DFT results

Q: What does DFT (r2SCAN) give for fergusonite lanthanum orthoniobate in C2/c ((001) in-plane biaxial strain of -2.4%)?
A: The longest Nb bond length in the first coordination shell is 1.933 Å.

Task: estimate the DFT (r2SCAN) result for Mo1 Nb1 Si4 in C2/m (pressure: 6 GPa).
Answer: longest Nb bond length in the first coordination shell 2.648 Å and volume strain ε_V -2.838 %